Calculated properties

compound & symmetry & functional & formation energy per atom [eV/atom] \\
\hline
Re4V6CaO24 & R-3, no. 148 & HSE06 hybrid DFT & -2.16 \\
Sc2NiLi2O5 & R3m, no. 160 & r2SCAN meta-GGA & -2.75 \\